PBEsol ΔSCF on r2SCAN+rVV10 geometries predicts that a surface Ru atom (bonded to O and 9 Ru, and to C of the adsorbate; 1.0 Å below the adsorbate-free surface's top heavy atom; one of 2 alike) beside the adsorbed product of the step ZnEt2 → ZnEt* + Et* on O-precovered Ru(0001) (0.25 ML, hcp sites, 2×2) (adsorbate coverage of 0.99 per nm²) (remark: its lab check passed, but had no case like this; the product may have lower forms) has a Ru 3d5/2 core-level binding energy relative to E_F (calibrated against one experimental peak) of 280.18 eV and a Ru 3d5/2 binding energy shift relative to the substrate peak of 0.19 eV.